[RPBE + transition-state theory with a kT/h prefactor] a regular Si-O bond near the interface of SiO2 on Si(001), 0.7 Å into the amorphous SiO2 from interface 1, total charge 0, reaction: among the atoms of Si-O + H2O, a step that breaks O-H and forms Si-O and O-H (remark: one path at one site in one model; a more direct path may be much lower; the reactants have a lower arrangement; not checked against measurements): log10(kf/s⁻¹) with zero-point energy correction at 125 °C = 2.3, log10(kf/s⁻¹) with zero-point energy correction at 400 °C = 6.9
[HISS] O interstitial defect in amorphous InGaZnO4, site whose q = 0 optimized structure is a peroxide, cation distances 1.94 Å (Zn) and 2.19 Å (In) for one O, 2.16, 2.20 and 2.30 Å (all In) for the other, n-type limit with EF at the CBM, ½O2 reservoir (remark: a learned potential made the glass; not checked against measurements, and a related check on crystals missed; one site in one model): energy of formation for charge state 0 = 0.68 eV, energy of formation for charge state -2 = -1.57 eV
[rev-vdW-DF2] Zr(BH4)4(s), molecular solid, P-43m, 1 f.u. per primitive cell (remark: this method missed its lab check on differences between like compounds; probably too high, as the crystal has no thermal expansion or disorder; the crystal has an imaginary mode): entropy of sublimation at 298 K and 1 bar = 154 J/(mol K)
[detailed balance with unit sticking on optB88-vdW//rev-vdW-DF2] cyclic CH2CH2CH2CH2CH2CH2 adsorbed on the Rh(211) surface (remark: the same calculation in rev-vdW-DF2 missed its lab check on binding energies): log10 of the desorption rate constant in s⁻¹ at 200 °C = 5.8, log10 of the desorption rate constant in s⁻¹ at 300 °C = 7.5, log10 of the desorption rate constant in s⁻¹ at 400 °C = 8.6
[r²SCAN with HSE06 band edges] cubic Dy2O3, As in an interstitial position, under the most favourable growth conditions for the dopant, Δμ_As = 0 eV relative to the elemental phase (remark: a lower state may be missing; an unsure finite-size correction; the guest's 4f shell is frozen; not checked against measurements): formation energy (charge +5, Fermi level at VBM) = -5.62 eV, formation energy (charge +4, Fermi level at VBM) = -4.37 eV, formation energy (charge +3, Fermi level at VBM) = -4.01 eV, formation energy ΔEf with the Fermi level at the center of the bandgap = 4.17 eV
[scalar-relativistic r²SCAN] an isolated pair of neutral Cs and Tl atoms, lowest electronic state found, spin-unrestricted: expectation value of the S² operator with the atoms 2.6 Å apart = 2.01, expectation value of the S² operator with the atoms 2.8 Å apart = 2.01, expectation value of the S² operator with the atoms 3 Å apart = 2.01
[HSE06 ΔSCF on r²SCAN+rVV10 geometries] clean (-111) face of HfO2 in the monoclinic phase, Mo atom (bonded to 2 O and 2 Cl, and to 2 O of the surface) of intact adsorbed MoO2Cl2, θ = 0.76 nm⁻² (remark: its lab check passed, but had no case like this; its calibration, in a metal, may not carry over; less sure, as electrons probably drifted into a level that the hole pulls down; functionals disagree widely; less sure for a transition metal in a compound): Mo 3d5/2 core ionization energy (relative to the vacuum level of the surface with no adsorbate, calibrated using one experimental peak) = 238.41 eV
[LAK ΔSCF on r²SCAN geometries] amorphous In-Ga-Zn oxide (In:Ga:Zn = 2:2:1), Ga atom (neighbours O at 1.79, 1.87, 1.88 and 2.00 Å; nearest metal Ga at 2.84 Å; 3.25 Å from the defect) at interstitial H (charge +1; as a hydroxyl; nearest metals Ga at 2.3 Å, Zn at 2.5 Å, Zn at 2.9 Å, In at 3.0 Å and In at 3.1 Å) (remark: not checked against measurements; a learned potential made the glass; without the cell's charged background, about 0.2 eV higher per unit of positive charge): Ga 2p binding energy relative to the average for gallium in the defect-free film = 0.18 eV